Calculated properties

compound  space group  functional  elastic constant (C11) [GPa]  elastic constant (C12) [GPa]  elastic constant (C13) [GPa]  elastic constant (C33) [GPa]  elastic constant (C44) [GPa]  elastic constant (C66) [GPa]
Pd2Cu3Ag  P4/mmm  DFT-r2SCAN  168  152  143  181  93.4  99.0